With r2SCAN+rVV10, we obtain for Au2TeCl6 (space group C2/m) a net magnetization of 0.00 Bohr magnetons per atom. With r2SCAN, we obtain for Ba2Nb4O7 (space group I4/mmm) a net magnetization of 0.00 Bohr magnetons per atom. Calculations on BeHgSi2As4 (space group I-4) with HSE06 yield a net magnetization of 0.00 Bohr magnetons per atom. Calculations on NbPd2 (space group Immm) with r2SCAN yield a net magnetization of 0.00 Bohr magnetons per atom.